amorphous In-Ga-Zn-O (In:Ga:Zn = 2:1:1), O atom (of a hydroxyl; neighbours Ga at 2.12 Å (which has 5 O), In at 2.15 Å (5 O), In at 2.27 Å (6 O); H at 0.975 Å; 0.97 Å from the defect) at interstitial H (charge -1; as a hydroxyl; nearest metals In at 2.4 Å, Ga at 2.5 Å, In at 2.8 Å, In at 2.8 Å and In at 3.2 Å) / LAK ΔSCF on r2SCAN geometries (remark: a learned potential made the glass; it may ionize in a larger cell; metals trap two of the electrons, and in HSE06 such forms are almost never as stable as charge +1; includes a lasting rearrangement of the glass; without the cell's charged background, about 0.2 eV higher per unit of positive charge) / O 1s binding energy relative to the average for oxygen in the defect-free film 1.62 eV
monoclinic ZrO2, substitutional Mn impurity at the Zr site (Mn_Zr), charge +1, spin 2, about C1 symmetry, nucleus: Zr with 7 O at 2.04 to 2.28 Å, 3.14 Å from the atom with the most spin / DD-PBE0 on HSE06 geometries / spin density integrated over the atom's Voronoi cell 0.001 electrons
initially bare GaAs(110), after adsorbing 2.2 HCl per nm², removal of one surface atom as AsCl3(g), 1.35 nm² cell / r2SCAN+rVV10 (remark: not checked against measurements; an upper bound) / E_removal (easiest site found, any ligands from the surface) 6.32 eV
B3 AlP, substitutional Cr impurity at the Al site (Cr_Al), q = +1, spin state 2S = 2 / r²SCAN / shortest Cr–P distance around Cr (×4) 2.32 angstrom / Cr–P stretching force constant for the 4 nearest P neighbors 7.3 eV/Å²
near-interface Si dangling bond (back bonds: 2 Si, 1 O) in HfO2 on Si(001), 0.4 Å into the Si from interface 1, the upper (001) face of Si against HfO2, total charge 0, reaction: Si-H + H2O → Si-OH + H2 / r²SCAN (remark: one path at one site in one model; more than one step, with one saddle converged; the reactants have a lower arrangement; the start differs between HSE06 and r2SCAN; only H's modes are counted, with one too many at the saddle; not checked against measurements) / ZPE correction to the forward barrier (H) -0.142 eV / forward-barrier shift from zero-point motion with deuterium -0.100 eV / zero-point energy correction to the reverse barrier for hydrogen 0.019 eV / zero-point contribution to the barrier of the back reaction with deuterium 0.014 eV / zero-point energy contribution to ΔE of reaction, with hydrogen -0.162 eV / ΔZPE of reaction for D -0.114 eV
alpha-GaN, Si-F pair (Si_Ga–F_i), charge 0, Cs symmetry, local vibrational mode: the 6th highest of 10 found about its light atoms, shared by the defect's F and Si, in a phonon gap / r²SCAN (remark: its lab check passed, but had no case like this; further local modes may be missing) / harmonic frequency 447 cm-1 / ω_harm (defect ²⁸Si → ³⁰Si) 444 cm-1
zinc-blende SiGe (F-43m), Fe on Si's site, an ordered alloy, in its lowest form at each charge / HSE (remark: not checked against measurements) / algebraically smallest eigenvalue of P_ij, the elastic dipole tensor, in the -2 charge state with E_F at the valence-band edge (positive if the crystal expands) 2.5 eV / intermediate principal component of the defect elastic dipole in charge state -2, Fermi energy at the valence-band maximum, positive for a defect that expands the host 2.5 eV / maximum eigenvalue of the elastic dipole tensor P_ij for q = -2 and E_F = E_VBM (positive = expansive) 3.7 eV
Sn-doped anatase TiO2 (I41/amd) with 1.56% of the Ti sites substituted (4.6×10²⁰ cm⁻³), periodically doped with neutral impurities, r2SCAN cell parameters from before doping, excluding SOC / LAK on r2SCAN geometries (remark: not checked against measurements) / impurity scattering potential for electrons (rms matrix element times cell volume) at q = 0.66 Å⁻¹ and 0.12 eV from the conduction band edge 59 eV Å³
amorphous In-Ga-Zn-O (In:Ga:Zn = 1:4:1), Ga atom (bonded to 5 O; 3.89 Å from the defect) at an O vacancy holding two H (charge 0; as two H on metals; the missing O was bonded to 1 In, 1 Ga and 2 Zn; nearest metals Zn at 1.9 Å, Zn at 2.0 Å, In at 2.2 Å, Ga at 2.3 Å and Ga at 3.6 Å) / r²SCAN (remark: not checked against measurements; a learned potential made the glass; includes a lasting rearrangement of the glass; with the core hole its sign may differ) / Ga 1s BE shift (initial state only) vs. mean Ga BE of the defect-free film 0.36 eV / initial-state Ga 1s core-level binding energy shift relative to the same atom in the defect-free structure 0.23 eV
GaF3(01-12) (5-fold-coordinated site), reaction GaBr2* + F* + HBr(g) → GaBr3* + HF(g) at a top Ga atom (originally bonded to 5 F), 2.01 nm² surface cell / RPBE//r2SCAN+rVV10 (remark: not checked against measurements; a state may be metastable) / ligand uptake energy (negative = exothermic) -0.09 eV
dissociation of adsorbed MoO2I2 into adsorbed MoO2I and I on Si-precovered Mo(321) (5.4 Si atoms per nm²), surface cell area 1.11 nm² / optB88-vdW//rev-vdW-DF2 (remark: the same calculation in rev-vdW-DF2 missed its lab check on clean surfaces' barriers; it may split as it lands) / activation barrier relative to the adsorbed reactant 0.27 eV
Si•(O₂Si) dangling bond near the Si(111)/SiO2 boundary, 1.4 Å into the amorphous SiO2 from interface 1, total charge 0, reaction: Si-H → H in one of that atom's back bonds / r2SCAN + transition-state theory with a kT/h prefactor (remark: one path at one site in one model; the same calculation in HSE06 missed its lab check) / log10 of the zero-point-energy-corrected forward reaction frequency in Hz (s⁻¹) at 125 °C -19.6 / log10 of the zero-point-energy-corrected forward reaction frequency in Hz (s⁻¹) at 400 °C -6.1 / common logarithm of the zero-point-corrected back-reaction rate in s⁻¹ at 125 °C 5.0 / common logarithm of the zero-point-corrected back-reaction rate in s⁻¹ at 400 °C 8.5
a shorted capacitor of wurtzite Al0.67Sc0.33N (0001) between Pt(111) electrodes, 8 cation planes thick, ordered alloy with zigzag chains of the rarer cation, fcc Pt strained to fit the film, single domain, with In in place of all the outermost cations at its top interface / LDA on r2SCAN+rVV10 geometries (remark: not checked against measurements; a band edge is near the Fermi level in r2SCAN+rVV10, so carriers may spill into the film; an interface reacted) / difference in average electron barrier height of the two interfaces (polarization up minus down) 0.38 eV
bare anatase TiO2(101), reaction Ti(NMe2)3* → Ti(NMe2)2* + NMe2* (further dissociation; following Ti(NMe2)4 → Ti(NMe2)3* + NMe2*; the grafted Ti is bonded to three O of the surface), 1.16 nm² supercell / r2SCAN+rVV10 (remark: charges from the smooth valence density) / net Bader charge of the reacting N at the TS -1.22 e
reaction Ir(C2H4)2Cp(g) + 5/2 CH3OH(g) → Ir(s) + 9/2 C2H4(g) + 5/2 HCHO(g) / rev-vdW-DF2 (remark: this method missed its lab check, putting depositions too far uphill) / electronic contribution to the reaction energy 2.71 eV / reaction free energy at 200 °C with each gas at 1 bar -0.39 eV / reaction free energy at 300 °C with each gas at 1 bar -0.95 eV / reaction free energy at 400 °C with each gas at 1 bar -1.50 eV
amorphous SiO2 surface model (OH coverage = 4.1 nm⁻²), band of the antisymmetric Si-O stretch of O bonded to two Si (the higher in wavenumber of 2 such; one mode per cell) at the reacting site after the step O-H* + O-Si(nPr)Cl2* → (O)2Si(nPr)Cl* + HCl (earlier: Si(nPr)Cl3 binds at O-H and loses Cl as HCl), cell area 1.5 nm² / rev-vdW-DF2 (remark: such values missed their lab check in r2SCAN+rVV10; one small patch, and a learned potential made the glass; the product may have lower forms) / harmonic vibrational frequency 1013 cm-1
hydroxylated bixbyite In2O3(111), with 3.4 bridging OH per nm², reaction O-H* + O-In(NMe2)2* → (O)2In(NMe2)* + HNMe2 (later ligand exchange; following O-H* + In(NMe2)3 → O-In(NMe2)2* + HNMe2; the grafted In is bonded to two O of the surface), 1.78 nm² cell / RPBE//r2SCAN+rVV10 (remark: r2SCAN+rVV10 missed its lab check on barriers; other bonds change too; the path ends above the lowest product, and the step's own rise may be far lower) / overall barrier height, largest energy difference between any state and a later, higher one, counting desorption 1.04 eV
HfO2 (Pca21), Mg on Hf's site next to Ti on Hf's site, in its lowest form at each charge / HSE (remark: the pair may not be bound; the supercell may bias an open shell's anisotropy; not checked against measurements) / ΔE_f (q = -3, E_F = E_VBM) at a hydrostatic volume change ΔV/V_0 = -1.5% 71 meV / ΔE_f (q = -3, E_F = E_VBM) at a hydrostatic volume change ΔV/V_0 = +1.5% -78 meV / ΔE_form (-2% biaxial strain, (001) plane, q = -3, E_F at VBM) -67 meV / ΔE_form (+2% biaxial strain, (001) plane, q = -3, E_F at VBM) -118 meV / change in defect formation energy at -1% strain under uniaxial stress along [100], charge state -3, Fermi level at the VBM -45 meV / change in defect formation energy at +1% strain under uniaxial stress along [100], charge state -3, Fermi level at the VBM 32 meV
In-Ga-O in the amorphous phase (In:Ga at. ratio 1:1), Ga atom (bonded to 4 O; to 5 O without the defect; 3.98 Å from the defect) at an O vacancy with one H 3.0 Å away (charge +1; as H on metal; the missing O was bonded to 2 In and 2 Ga; the metals nearest to the vacant site are In at 2.2 Å, Ga at 2.4 Å, Ga at 2.4 Å, In at 2.8 Å and Ga at 3.4 Å) / r²SCAN (remark: not checked against measurements; a learned potential made the glass; without the cell's charged background, about 0.2 eV higher per unit of positive charge; with the core hole its sign may differ) / Ga 1s BE shift (initial state only) vs. mean Ga BE of the defect-free film 0.32 eV / initial-state Ga 1s core-level binding energy shift relative to the same atom in the defect-free structure 0.18 eV
monoclinic P21/c HfO2 with 6.25% cation-site Sr doping and 3.12% of O sites vacant for charge compensation, in-plane lattice fixed to the polar phase's (001) plane at -2% biaxial strain, most stable orientation of this phase, one Hf30Sr2O62 special quasirandom structure / r2SCAN+rVV10 (remark: not checked against measurements) / energy referenced to the polar Pca21 film 10.5 meV per formula unit
H-terminated Si(100)-(2×1) (one H per dimer atom), band of the bend of CH bonded to two C and Si (mixed with the bend of CH bonded to two C; C-C stretch of CH bonded to two C; the 3rd highest in wavenumber of 3 such; one mode per cell) at the reacting site after the step Si-H* + CoCp2 → Si-C5H5* + CoH(C5H5), cell area 1.2 nm² / r2SCAN+rVV10 (remark: the product may have lower forms) / share of the assigned vibration in the band 45 %
Co interstitial defect in hydrogenated amorphous silicon nitride with excess Si (SiN:H, 13 at.% H), E_F at midgap / PBEsol on r2SCAN geometries (remark: not checked against measurements; the glass is a bond-switching model; no lower charge was tried; this method may prefer other sites) / thermodynamically stable charge state -1 e
gas-phase dissociative ionization e⁻ + SeMe(OSiMe3) → Se(OSiMe3)⁺ + CH3 + 2 e⁻ / B2GP-PLYP-D3(BJ)//ωB97X-D3(BJ) (remark: not checked against measurements) / 0 K thermochemical threshold energy 10.47 eV
amorphous In-Ga-Zn oxide (In:Ga:Zn = 2:1:3), In atom (bonded to 5 O; 3.57 Å from the defect) at an O vacancy with one H 2.2 Å away (charge -1; as H on metal; the missing O was bonded to 1 Ga and 2 Zn; the metals nearest to the vacant site are In at 1.6 Å, In at 1.8 Å, Ga at 2.5 Å, Zn at 2.6 Å and Zn at 3.2 Å) / HSE06 on r2SCAN geometries (remark: such values missed their lab check, which had only other elements; a learned potential made the glass; the structure isn't a minimum in HSE06; metals trap two of the electrons, and in HSE06 such forms are almost never as stable as charge +1; includes a lasting rearrangement of the glass) / ¹¹⁵In quadrupolar coupling constant C_Q -277 MHz
4H-SiC (P63mc) with a substitutional O concentration of 3.0×10²¹/cm³ (6.25% of C lattice sites), periodic array of neutral dopants, hexagonal site beside 4 Si, at the undoped r2SCAN lattice, site symmetry m, no SOC / HSE06 on r2SCAN geometries (remark: not checked against measurements; the structure may be peculiar to so small a cell; another form is close in energy, and other methods may prefer it) / theoretical lowest unoccupied minus highest occupied band energy in the doped supercell over the k-point set 1.161 eV
zincblende InP (F-43m), In-on-P antisite (In_P), net spin moment: 2 μB for charge 0, 1 μB for charge -1 / HISS / configuration coordinate displacement ΔQ for the 0/-1 transition 3.07 amu^½ Å / maximum ionic displacement between the 0 and -1 charge states 0.13 angstrom
ZnF2(110), ligand transfer F* + B(CH3)3 → CH3* + BF(CH3)2, which hands CH3 to a top Zn atom (originally bonded to 5 F), 1.65 nm² cell / transition-state theory on HSE06-D3(BJ)//r2SCAN+rVV10 (remark: r2SCAN+rVV10 missed its lab check on barriers; the products lie above the transition state) / log10 of the rate coefficient in s⁻¹ for crossing the activation barrier from the adsorbed state, 150 °C 0.4 / log10 of the rate coefficient in s⁻¹ for crossing the activation barrier from the adsorbed state, 250 °C 2.7 / log10 of the rate coefficient in s⁻¹ for crossing the activation barrier from the adsorbed state, 350 °C 4.3
WC (P-6m2), unsupported 1.28-nm-thick nanosheet with (0001) faces, made, 9 atomic layers, W-terminated on both sides, ordered N adlayer of 6.8 atoms/nm² on the top surface / r²SCAN (remark: this method missed its lab check on elements' work functions) / average work function of the top and bottom surfaces 5.52 eV
HfB2 (P6/mmm), vacancy-mediated Co diffusion, substituting for Hf, as a complex with a vacant Hf site / r²SCAN (remark: not checked against measurements; may not be converged with the cell's size) / binding energy of the solute–vacancy pair (positive values mean binding) -0.06 eV
NiAl(110)/O-terminated α-quartz SiO2(0001) coincidence interface with Ru substituted on Al sites, one solute per 1.74 nm² of interface, lattice-matched at 15:8 surface cells with a 30° twist, mismatch strain of 2.9% and 0.8% taken up by SiO2 / r²SCAN (remark: not checked against measurements; an idealized interface, with no sites tried inside the SiO2; the partner has distorted; the conductor would break within itself first; the fracture surfaces are metastable; the bare oxygen-rich face may have a lower form) / substitutional-solute segregation energy to the NiAl fracture surface from bulk NiAl (negative for favorable segregation) -1.32 eV
gas-to-solid reaction forming one TiSi2(s) from TiI4(g) and 10 SiH2I2(g), with 8 SiHI3(g) and 6 H2(g) as by-products / r2SCAN+rVV10//rev-vdW-DF2 (remark: this method missed its lab check, putting depositions too far uphill) / electronic contribution to the reaction energy -0.04 eV / reaction free energy at 200 °C with each gas at 1 bar -1.22 eV / reaction free energy at 300 °C with each gas at 1 bar -1.43 eV / reaction free energy at 400 °C with each gas at 1 bar -1.66 eV
MgZnO2 (Pmc21), Zr on Zn's site, an ordered alloy, with the pure elements as reservoirs / rev-vdW-DF2 with HSE06 band edges (remark: an unsure finite-size correction; not checked against measurements) / formation energy (E_F = E_g/2) -4.72 eV / most stable charge state with the Fermi level at midgap 2 e